Simulation summary

* NbOI2-type monolayer NbOI2, under +1% biaxial strain, relaxed from a polar initial structure: DFT-LDA (remark: the same calculation in r2SCAN+rVV10 missed its lab check) polar displacement of the metals along the metal-oxygen chain axis 0.058 Å